Simulation summary

HSE06 band edges on the r2SCAN+rVV10 line-up gives t-PbZr₀.₅Ti₀.₅O₃(001) (space group P4mm) between TiN(001) electrodes in short circuit (16 cation planes thick, ending in (Zr,Ti)O2 below and PbO above, ordered alloy, rock-salt TiN strained to fit the film, abrupt single-domain model, polarized toward the top interface) (remark: this method missed its lab check; the electrode is strained by up to 5.5%; sensitive to spin) an electron barrier (interface that the polarization points away from) of 0.62 eV, an electron barrier (interface that the polarization points toward) of 0.69 eV, a hole barrier (interface that the polarization points away from) of 2.91 eV and a hole barrier (interface that the polarization points toward) of 2.84 eV. HSE06 band edges on the r2SCAN+rVV10 line-up gives a shorted capacitor of polar (Pca21) ZrO2 (111) between Pd(111) electrodes (6 cation planes thick, fcc Pd strained to fit the film, abrupt single-domain model, polarization counted from cubic fluorite) (remark: this method missed its lab check) an electron barrier (interface that the polarization points away from) of 2.56 eV, an electron barrier (interface that the polarization points toward) of 2.40 eV, a hole barrier (interface that the polarization points away from) of 2.97 eV and a hole barrier (interface that the polarization points toward) of 3.12 eV. PBEsol on r2SCAN+rVV10 geometries gives a wurtzite-phase Zn₀.₆₇Mg₀.₃₃O (0001) layer between two grounded N-terminated MoN (0001) contacts (8 cation layers thick, ordered alloy with zigzag minority-cation chains, NiAs-type MoN strained to match the film, abrupt interfaces, single domain) (remark: the same calculation in HSE06 missed its lab check; an electrode reconstructed; carriers spilled into the film in r2SCAN+rVV10, so barriers and fields reflect a pinned band edge, not the interface) an electron barrier (interface that the polarization points away from) of 1.73 eV, an electron barrier (interface that the polarization points toward) of 1.20 eV, a hole barrier (interface that the polarization points away from) of -0.09 eV and a hole barrier (interface that the polarization points toward) of 0.43 eV. PBEsol in Quantum ESPRESSO on r2SCAN+rVV10 geometries gives a (001)-oriented ferroelectric BaTiO₃ film (P4mm) sandwiched between short-circuited nickel-terminated NiAl(001) electrodes (17 cation layers, BaO-terminated, CsCl-type NiAl strained to match the film, abrupt interfaces, single domain) (remark: the same calculation in HSE06 missed its lab check) an electron barrier (interface that the polarization points away from) of 0.54 eV, an electron barrier (interface that the polarization points toward) of 0.36 eV, a hole barrier (interface that the polarization points away from) of 1.28 eV and a hole barrier (interface that the polarization points toward) of 1.46 eV. RPBE on r2SCAN+rVV10 geometries gives a polar Pca2_1 Hf₀.₅Zr₀.₅O₂(001) slab between the O faces of two IrO₂(100) electrodes shorted together (8 cation planes thick, ordered alloy, rutile IrO2 strained to fit the film, abrupt single-domain model, polarization counted from cubic fluorite, with 1/2 O added for each outermost cation at its top interface, polarized toward the top interface, reached by spontaneous reversal from the opposite polarity) (remark: the same calculation in HSE06 missed its lab check) an electron barrier (interface that the polarization points away from) of 3.29 eV, an electron barrier (interface that the polarization points toward) of 2.37 eV, a hole barrier (interface that the polarization points away from) of 0.85 eV and a hole barrier (interface that the polarization points toward) of 1.78 eV. PBEsol on r2SCAN+rVV10 geometries gives a shorted capacitor of polar (Pca21) Hf0.5Zr0.5O2 (111) between Ir(111) electrodes (6 cation planes thick, ordered alloy, fcc Ir strained to fit the film, abrupt single-domain model, polarization counted from cubic fluorite, with 1 O added for each outermost cation at its top interface, polarized away from the top interface) (remark: the same calculation in HSE06 missed its lab check) an electron barrier (interface that the polarization points away from) of 2.81 eV, an electron barrier (interface that the polarization points toward) of 2.02 eV, a hole barrier (interface that the polarization points away from) of 1.14 eV and a hole barrier (interface that the polarization points toward) of 1.93 eV. TASK on r2SCAN+rVV10 geometries gives a short-circuited W(110)/ZrO₂(001)/W(110) capacitor with a polar Pca2_1 film (8 cation planes thick, bcc W strained to fit the film, abrupt single-domain model, polarization counted from cubic fluorite, with 1 O added for each outermost cation at its top interface, polarized toward the top interface) (remark: the same calculation in HSE06 missed its lab check) an electron barrier (interface that the polarization points away from) of 1.81 eV, an electron barrier (interface that the polarization points toward) of 1.60 eV, a hole barrier (interface that the polarization points away from) of 3.31 eV and a hole barrier (interface that the polarization points toward) of 3.52 eV. PBEsol with a finer k-mesh on r2SCAN+rVV10 geometries predicts that a shorted capacitor of wurtzite Al0.67Sc0.33N (0001) between Pt(111) electrodes (8 cation planes thick, ordered alloy with zigzag chains of the rarer cation, fcc Pt strained to fit the film, abrupt single-domain model, with Nb in place of the metal of the electrode's first plane at its top interface, polarized toward the top interface) (remark: the same calculation in HSE06 missed its lab check; an electrode reconstructed) has an electron barrier (interface that the polarization points away from) of 1.52 eV, an electron barrier (interface that the polarization points toward) of 1.38 eV, a hole barrier (interface that the polarization points away from) of 1.25 eV and a hole barrier (interface that the polarization points toward) of 1.39 eV. PBEsol on r2SCAN+rVV10 geometries gives a shorted capacitor of wurtzite Al0.67Sc0.33N (0001) between Mo(110) electrodes (8 cation planes thick, ordered alloy with zigzag chains of the rarer cation, bcc Mo strained to fit the film, abrupt single-domain model, with 1/3 N added for each outermost cation at its top interface, polarized toward the top interface) (remark: the same calculation in HSE06 missed its lab check) an electron barrier (interface that the polarization points away from) of 0.81 eV, an electron barrier (interface that the polarization points toward) of 1.30 eV, a hole barrier (interface that the polarization points away from) of 2.05 eV and a hole barrier (interface that the polarization points toward) of 1.56 eV. PBEsol on r2SCAN+rVV10 geometries gives a shorted capacitor of polar (Pca21) Hf0.5Zr0.5O2 (001) on Ti-ended TiN(111) and under Ta-ended TaN(111) (8 cation planes thick, ordered alloy, rock-salt TiN and rock-salt TaN strained to fit the film, abrupt single-domain model, polarization counted from cubic fluorite, polarized away from the top interface) (remark: the same calculation in HSE06 missed its lab check; an electrode reconstructed; the film became distorted at an interface) an electron barrier (interface that the polarization points away from) of 0.83 eV, an electron barrier (interface that the polarization points toward) of 0.28 eV, a hole barrier (interface that the polarization points away from) of 3.18 eV and a hole barrier (interface that the polarization points toward) of 3.73 eV. LDA on r2SCAN+rVV10 geometries gives a short-circuited Ru(0001)/Hf₀.₅Zr₀.₅O₂(111)/Ru(0001) capacitor with a polar Pca2_1 film (6 cation planes thick, ordered alloy, hcp Ru strained to fit the film, abrupt single-domain model, polarization counted from cubic fluorite, with Sc in place of all the outermost cations and 1/2 O removed for each outermost cation at its top interface, polarized away from the top interface) (remark: the same calculation in HSE06 missed its lab check) an electron barrier (interface that the polarization points away from) of 1.83 eV, an electron barrier (interface that the polarization points toward) of 1.64 eV, a hole barrier (interface that the polarization points away from) of 2.10 eV and a hole barrier (interface that the polarization points toward) of 2.29 eV. PBEsol in Quantum ESPRESSO on r2SCAN+rVV10 geometries predicts that a shorted capacitor of wurtzite GaN (0001) between W-ended WN(0001) electrodes (8 cation planes thick, NiAs-type WN strained to fit the film, single domain) (remark: the same calculation in HSE06 missed its lab check; an interface reacted; carriers spilled into the film in r2SCAN+rVV10, so barriers and fields reflect a pinned band edge, not the interface; in GaN, electron barriers came out too high and hole barriers too low) has an electron barrier (interface that the polarization points away from) of -0.47 eV, an electron barrier (interface that the polarization points toward) of 0.06 eV, a hole barrier (interface that the polarization points away from) of 2.38 eV and a hole barrier (interface that the polarization points toward) of 1.86 eV. HSE06 band edges on the r2SCAN+rVV10 line-up predicts that a shorted capacitor of polar (Pca21) Hf0.5Zr0.5O2 (001) between N-ended TiN(111) electrodes (8 cation planes thick, ordered alloy, rock-salt TiN strained to fit the film, abrupt single-domain model, polarization counted from cubic fluorite, with 1 O added for each outermost cation at its top interface, polarized away from the top interface) (remark: this method missed its lab check; an electrode reconstructed; sensitive to spin) has an electron barrier (interface that the polarization points away from) of 4.22 eV, an electron barrier (interface that the polarization points toward) of 4.79 eV, a hole barrier (interface that the polarization points away from) of 1.57 eV and a hole barrier (interface that the polarization points toward) of 1.00 eV. RPBE on r2SCAN+rVV10 geometries predicts that a short-circuited Ru(0001)/HfO₂(111)/Ru(0001) capacitor with a polar Pca2_1 film (6 cation planes thick, hcp Ru strained to fit the film, abrupt single-domain model, polarization counted from cubic fluorite, with 1/2 F added for each outermost cation at its top interface, polarized toward the top interface) (remark: the same calculation in HSE06 missed its lab check) has an electron barrier (interface that the polarization points away from) of 2.03 eV, an electron barrier (interface that the polarization points toward) of 2.11 eV, a hole barrier (interface that the polarization points away from) of 2.58 eV and a hole barrier (interface that the polarization points toward) of 2.50 eV. LDA on r2SCAN+rVV10 geometries predicts that a wurtzite Al₀.₈₆Sc₀.₁₄N(0001) thin-film capacitor with its top and bottom Rh(111) electrodes shorted together (single-domain film of 8 cation layers, minority cations ordered in zigzag chains, sharp interfaces, fcc Rh electrodes strained to the film lattice) (remark: the same calculation in HSE06 missed its lab check) has an electron barrier (interface that the polarization points away from) of 1.87 eV, an electron barrier (interface that the polarization points toward) of 1.96 eV, a hole barrier (interface that the polarization points away from) of 1.45 eV and a hole barrier (interface that the polarization points toward) of 1.36 eV. PBEsol on r2SCAN+rVV10 geometries predicts that tetragonal (P4mm) PbZr₀.₅Ti₀.₅O₃(001) sandwiched between short-circuited Ni(001) electrodes (t = 17 cation planes, (Zr,Ti)O₂ at both ends, ordered alloy, fcc Ni electrode adopting the film lattice, abrupt interfaces, monodomain) (remark: the same calculation in HSE06 missed its lab check; carriers spilled into the film in r2SCAN+rVV10, so barriers and fields reflect a pinned band edge, not the interface) has an electron barrier (interface that the polarization points away from) of 1.24 eV, an electron barrier (interface that the polarization points toward) of -0.19 eV, a hole barrier (interface that the polarization points away from) of 1.18 eV and a hole barrier (interface that the polarization points toward) of 2.61 eV. RPBE on r2SCAN+rVV10 geometries predicts that a shorted capacitor of polar (Pca21) ZrO2 (001) between RhAl(110) electrodes (8 cation planes thick, CsCl-type RhAl strained to fit the film, abrupt single-domain model, polarization counted from cubic fluorite) (remark: the same calculation in HSE06 missed its lab check) has an electron barrier (interface that the polarization points toward) of 1.84 eV. RPBE on r2SCAN+rVV10 geometries predicts that (0001)-oriented wurtzite Al₀.₈₆B₀.₁₄N between short-circuited niobium-terminated NbN(111) electrodes (thickness: 8 cation planes, alloy ordering: zigzag chains of the minority cation, electrodes: B1 NbN strained to the film, domain state: single) (remark: the same calculation in HSE06 missed its lab check; an electrode reconstructed; an interface reacted) has an electron barrier (interface that the polarization points away from) of 1.72 eV, an electron barrier (interface that the polarization points toward) of 2.13 eV, a hole barrier (interface that the polarization points away from) of 2.82 eV and a hole barrier (interface that the polarization points toward) of 2.41 eV. PBEsol with a finer k-mesh on r2SCAN+rVV10 geometries predicts that a wurtzite AlN(0001) thin-film capacitor with its top and bottom Pt(111) electrodes shorted together (8 cation planes thick, fcc Pt strained to fit the film, abrupt single-domain model, with 1 N added for each outermost cation at its top interface, polarized toward the top interface) (remark: the same calculation in HSE06 missed its lab check; an electrode reconstructed) has an electron barrier (interface that the polarization points away from) of 2.93 eV, an electron barrier (interface that the polarization points toward) of 1.87 eV, a hole barrier (interface that the polarization points away from) of 1.26 eV and a hole barrier (interface that the polarization points toward) of 2.32 eV. self-consistent HSE06 on r2SCAN+rVV10 geometries gives a wurtzite-phase GaN (0001) layer between two grounded Mo-terminated MoN (0001) contacts (8 cation planes thick, NiAs-type MoN strained to fit the film, single domain) (remark: the same calculation in HSE06 missed its lab check; an interface reacted; a band edge is near the Fermi level in r2SCAN+rVV10, so carriers may spill into the film; in GaN, electron barriers came out too high and hole barriers too low; a hybrid is unreliable in the metal) an electron barrier (interface that the polarization points away from) of 0.24 eV, an electron barrier (interface that the polarization points toward) of 0.93 eV, a hole barrier (interface that the polarization points away from) of 3.00 eV and a hole barrier (interface that the polarization points toward) of 2.30 eV. LDA on r2SCAN+rVV10 geometries gives a (001)-oriented ferroelectric KNbO₃ film (P4mm) sandwiched between short-circuited rhodium-terminated RhAl(001) electrodes (16 cation planes thick, ending in NbO2 below and KO above, CsCl-type RhAl strained to fit the film, abrupt single-domain model, polarized toward the top interface, reached by spontaneous reversal from the opposite polarity) (remark: the same calculation in HSE06 missed its lab check; the electrode is strained by up to 5.6%; sensitive to the k-mesh; carriers spilled into the film in r2SCAN+rVV10, so barriers and fields reflect a pinned band edge, not the interface) an electron barrier (interface that the polarization points away from) of -0.09 eV, an electron barrier (interface that the polarization points toward) of -0.23 eV, a hole barrier (interface that the polarization points away from) of 1.61 eV and a hole barrier (interface that the polarization points toward) of 1.75 eV. LDA on r2SCAN+rVV10 geometries predicts that t-KNbO₃(001) (space group P4mm) between VN(001) electrodes in short circuit (16 cation planes thick, ending in NbO2 below and KO above, rock-salt VN strained to fit the film, started as one domain, polarized away from the top interface) (remark: the same calculation in HSE06 missed its lab check; sensitive to the k-mesh; carriers spilled into the film in r2SCAN+rVV10, so barriers and fields reflect a pinned band edge, not the interface) has an electron barrier (interface that the polarization points away from) of -0.52 eV, an electron barrier (interface that the polarization points toward) of -0.31 eV, a hole barrier (interface that the polarization points away from) of 2.05 eV and a hole barrier (interface that the polarization points toward) of 1.83 eV. PBEsol with a finer k-mesh on r2SCAN+rVV10 geometries predicts that (0001)-oriented wurtzite Zn₀.₆₇Mg₀.₃₃O between short-circuited nickel-terminated NiAl(001) electrodes (8 cation layers thick, ordered alloy with zigzag minority-cation chains, CsCl-type NiAl strained to match the film, abrupt interfaces, single domain) (remark: the same calculation in HSE06 missed its lab check; a band edge is near the Fermi level in r2SCAN+rVV10, so carriers may spill into the film) has an electron barrier (interface that the polarization points away from) of -0.22 eV, an electron barrier (interface that the polarization points toward) of 0.18 eV, a hole barrier (interface that the polarization points away from) of 1.84 eV and a hole barrier (interface that the polarization points toward) of 1.43 eV. PBEsol on r2SCAN+rVV10 geometries gives a short-circuited Mo(110)/ZrO₂(001)/Mo(110) capacitor with a polar Pca2_1 film (8 cation planes thick, bcc Mo strained to fit the film, abrupt single-domain model, polarization counted from cubic fluorite, with 1 O removed for each outermost cation at its top interface, polarized away from the top interface) (remark: the same calculation in HSE06 missed its lab check) an electron barrier (interface that the polarization points away from) of 1.00 eV, an electron barrier (interface that the polarization points toward) of 1.18 eV, a hole barrier (interface that the polarization points away from) of 2.85 eV and a hole barrier (interface that the polarization points toward) of 2.67 eV.